First-principles data

According to DFT-PBEsol, the Rb2OsCl4Br2(100) surface (I4/mmm, tetragonal) (t_film = 10.7 Å) has a work function of 5.34 eV.